GW (G0W0@PBE) run on zinc-blende CdS (F-43m) finished: theoretical E_gap = 2.21 eV; vs measured: band gap 2.42 eV (sphalerite, 298 K)